Calculated properties

rhombohedral Ag3TeSe3F [R3m] / DFT-r2SCAN / onset energy of strong light absorption (abs. coeff. 10/μm) 1.578 eV / optical reflectance for 589 nm light 25.63 % / real refractive index (589 nm) 2.534 / extinction coefficient at 589 nm 1.068 / real refractive index (193 nm) 2.256 / extinction coefficient at 193 nm 1.032
tetragonal MgLaPd2Ga [I-4m2] / DFT-r2SCAN / unit cell dimension a 4.131 angstrom / c 11.97 angstrom